DFT results

According to OFR2, Pb3SnCd2Te6 (P3m1) (remark: doubtful: it includes the strain energy of another functional's geometry) has a formation energy per atom of -0.39 eV per atom.
According to DFT-PBEsol, Ti2Fe2Rh2InAl (P-4m2) has a theoretical E_g of 0.00 eV.
At the HSE06+D3(BJ) level, C2H6Hg (P21/c) shows a theoretical direct gap E_g,dir of 5.188 eV.
At the DFT-HSE06 level, Ni4In3Sn3Sb2 (R3m) shows a formation energy per atom of -0.21 eV per atom.